Calculated properties

* Si(100)-(2×1):Cl with one Cl on each dimer atom, etch step Cl2(g) → Cl (held as an anion, near the surface but with no covalent bond to it) + Cl (on the site's own Si and its neighbour Si), with the surface's Si-Si (the named bond) parted (the first reaction of Cl2 near the Si-Si dimer bond of (*Ge)2(*SiCl)SiCl; Ge in place of two of the site's Si neighbours), lateral cell area of 1.18 nm²: HSE06-D3(BJ)//r2SCAN+rVV10 (remark: not checked against measurements) energy of adsorption before the reaction step (negative if bound) -0.20 eV, product energy with respect to the separated reactants -0.01 eV
* Si0.5Ge0.5(100) (2×1) reconstruction with one Cl on each atom of the dimers, etch step (*Si)2(*SiCl)GeCl + Cl(g) → Ge-Cl-Si, with the radical bridging the two atoms whose bond has parted (Cl• breaking the Ge-Si dimer bond, from the Ge side), initial bond lengths at one Ge site: Ge–Cl 2.16 Å, Ge–Si 2.40, 2.41, 2.46 Å, cell area 1.22 nm²: r2SCAN+rVV10 (remark: not checked against measurements; one random arrangement of the alloy; without the halogen atom's spin-orbit coupling) energy of adsorption before the reaction step (negative if bound) -0.26 eV
* β-Si3N4 (0001) surface with NH2 and NH densities of 6.0 and 6.0 nm⁻², respectively, reaction N-AlCl2* + NH3 → N-AlCl(NH2)* + HCl (co-reactant's ligand exchange; following N-H* + AlCl3 → N-AlCl2* + HCl; the grafted Al is bonded to one N and two NH2 of the surface), 1.50 nm² slab cell: ωB97M-V//r2SCAN+rVV10 (remark: not checked against measurements) energy of adsorption before reaction, with negative values for bound states -0.43 eV, E(separated products) − E(separated reactants) 1.27 eV, reaction energy ΔE, separated reactants → separated products, at the most favorable site found 0.94 eV, E_rxn with the gaseous product still adsorbed, relative to the separated reactants 0.03 eV, energy needed to release the adsorbed product into the gas phase 1.24 eV
* OH-terminated SiO2(101) (α-cristobalite, single silanols, 4.9 OH nm⁻²), etch step (*O)3SiH + HF(g) → (*O)2SiHF + *OH (HF breaking the Si-O back bond), periodic slab with a lateral area of 1.63 nm²: HSE06-D3(BJ)//r2SCAN+rVV10 with a ωB97M-V cluster correction (remark: not checked against measurements) energy change on adsorption of the intact reactant (negative if bound) -0.64 eV, energy of reaction (infinitely separated reactants to product) 0.05 eV
* (0001) face of 4H-SiC with one hydrogen atom bonded to every surface silicon atom, etch step (*C)3SiH + Br(g) → (*C)3Si• + HBr(g) (Br• taking H), periodic slab with a lateral area of 0.98 nm²: HSE06-D3(BJ)//r2SCAN+rVV10 with a ωB97M-V cluster correction (remark: not checked against measurements; on the hexagonally stacked one of this polytype's two terraces; without the halogen atom's spin-orbit coupling) energy change on adsorption of the intact reactant (negative if bound) -0.29 eV, net energy change from isolated reactants to isolated products 0.28 eV
* clean (110) surface of InP, reaction SiH4(g) → SiH3* + H* (dissociative adsorption; SiH3 goes to the P atom and H to the In atom) at two bonded surface atoms (bare In and bare P), periodic cell with a 1.47 nm² cross section: HSE06-D3(BJ)//r2SCAN+rVV10 (remark: not checked against measurements) energy change on reactant adsorption (adsorbed minus separated) -0.45 eV, energy change on forming the product from the separated reactants -0.89 eV
* clean NiAl(110) slab, etch step SF6(g) → 2 F (each on 1 Al) + SF4 (on 1 Ni), where the SF4 is held only through its F, with no bond from its S to the surface (SF6 breaking its S-F bond), lateral cell area of 0.92 nm²: rev-vdW-DF2//r2SCAN+rVV10 (remark: not checked against measurements) energy of adsorption before the reaction step (negative if bound) -0.17 eV, product energy with respect to the separated reactants -3.66 eV
* H-covered Ge(110), reaction PH3(g) + H* → PH2* + H2(g) (exchange with a surface group; the two bonds swap partners) at a surface Ge atom, 1.36 nm² cell: ωB97M-V//r2SCAN+rVV10 (remark: not checked against measurements) energy of adsorption before reaction, with negative values for bound states -0.18 eV, E(separated products) − E(separated reactants) -0.24 eV, E_rxn with the gaseous product still adsorbed, relative to the separated reactants -0.28 eV, energy needed to release the adsorbed product into the gas phase 0.05 eV
* hydroxyl-terminated β-Ga2O3(010), 5.8 terminal OH and 5.8 bridging OH per nm², reaction O-H* + Sn(tBu)(NMe2)3 → O-Sn(tBu)(NMe2)2* + HNMe2 (first ligand exchange), 1.37 nm² slab cell: HSE06-D3(BJ)//r2SCAN+rVV10 (remark: not checked against measurements) energy of adsorption before reaction, with negative values for bound states -1.40 eV, reaction energy ΔE, separated reactants → separated products, at the most favorable site found -1.47 eV